Simulation summary

MgIrIn (Pmmm)
functional: r²SCAN
bulk resistivity times mean free path along the axis where the product is largest: 15.9 ×10⁻¹⁶ Ω m²